Calculated properties

Ga6LaCa2 [P6/mmm], (10-10)-oriented surface, film thickness 6.4 Å | WC | work function Φ: 3.67 eV
TaPdTe2 [P21/c], sheet, 2 layers | rVV10 | work function Φ: 4.50 eV
RhSb, (001)-oriented film, approximately 10 Å thick, with Ge on the outermost Sb sites | DFT (LDA) | work function Φ: 4.66 eV
NiIr2 [Pnma], (001)-oriented surface, film thickness 15.8 Å | HISS | work function Φ: 5.17 eV
TaPt [Pmma], (110) surface, 8.7 Å film | hybrid DFT (HSE06) | work function Φ: 4.45 eV
Cu7Pd2 [P-31m], (11-20)-oriented surface, film thickness 6.8 Å | HISS (remark: doubtful) | work function Φ: 4.56 eV
AgAuYMg, (110)-oriented film, slab thickness of about 7 Å | hybrid DFT (HSE06) | work function Φ: 3.38 eV
TiHf2Mg2 [I4/mmm], (110)-oriented surface, film thickness 8.5 Å | r²SCAN+SOC | work function Φ: 3.77 eV
Hf3SiN [Cmcm], (110) surface, 9.6 Å film | r²SCAN+SOC | work function Φ: 3.69 eV
Sn3Pd4Mg2 [C2/m], (110)-oriented surface, film thickness 7.8 Å | SCAN+rVV10 | work function Φ: 3.99 eV
Y2Pt4InAl, (10-10) film, about 8 Å thick, with Co for the outermost Pt | MS0 (remark: doubtful) | work function Φ: 3.45 eV
BiPtSe [P213], (001)-oriented surface, film thickness 9.7 Å | DFT (r2SCAN) | work function Φ: 4.49 eV
Y3PdAl3Si2 [P-62m], (10-10) surface, 11.8 Å film | DFT (r2SCAN) | work function Φ: 2.88 eV
InMoO4 [Cmmm], (010)-oriented surface, film thickness 6.8 Å | DFT (r2SCAN) | work function Φ: 5.13 eV
Cu2GeTe3 (copper germanium telluride), (010)-oriented film, approximately 13 Å thick, with Se on the outermost Te sites | DFT (r2SCAN) | work function Φ: 4.74 eV
PtNbGe [Pnma], (010)-oriented surface, film thickness 5.9 Å | hybrid DFT (HSE06) | work function Φ: 4.49 eV
In2SbTe [P4/mmm], (110)-oriented surface, film thickness 9.1 Å | DFT-PBEsol (remark: doubtful) | work function Φ: 4.33 eV
AuCa2Ge2 [C2/m], (010)-oriented surface, film thickness 8.9 Å | DFT-PBEsol | work function Φ: 3.46 eV
CrLaAs2 [R-3m], (11-20)-oriented surface, film thickness 6.0 Å | GAM | work function Φ: 3.48 eV
AlCa2Sr [P4mm], (110)-oriented surface, film thickness 8.2 Å | rMS-RPBEl | work function Φ: 2.74 eV
WYN2 [Pnma], (001)-oriented surface, film thickness 5.2 Å | r²SCAN+D3(BJ)-ATM | work function Φ: 4.33 eV
GaZr2 [P63/mmc], (11-20)-oriented surface, film thickness 9.6 Å | DFT (r2SCAN) | work function Φ: 3.98 eV
Al2C [P-3m1], (11-20) surface, 4.6 Å film | hybrid DFT (HSE06) | work function Φ: 4.86 eV
Hf3CuC [Cmcm], (110) surface, 12.6 Å film | BEEF-vdW | work function Φ: 3.37 eV